When the uncharged aqueous species [Sn(C6H6O7)(H2O)] (distorted seesaw, singlet, ligand bound by 1 alcohol OH and 2 carboxyl O, protonated at carboxyl O and coordinated alcohol O; ligand, in any protonation state: citrate) is calculated with B3LYP-D4/C-PCM with no outer waters, the length of the O–H bond to the most positive H atom is 0.977 Å, the zero-point energy (ZPE) is 402.3 kJ mol⁻¹ and the tin coordination number (CN) is 4.